We ran PBEsol at r2SCAN's lattice on the complex formed by Se on a lattice site and interstitial N in Si (charge +1, Cs symmetry, local vibrational mode: the 3rd highest of 3, mostly of atoms other than the defect's N) and found that its ω_harm (64-site cell, 1 k-point) is 578 cm^-1.
We ran DFT-PBEsol on the band of the twist of NH2 bonded to Hf and Si (mixed with the wag of NH2 bonded to Hf and Si; the lower in wavenumber of 2 such; one mode per cell) at the reacting site after the step N-H* + HfCl4 → N-HfCl3* + HCl on α-cristobalite SiO₂(101) with a surface NH₂ density of 4.9 nm⁻² (cell area 1.6 nm²) (remark: such values missed their lab check in r2SCAN+rVV10; one of several forms of this termination; the product may have lower forms) and found that its harmonic frequency is 948 cm^-1.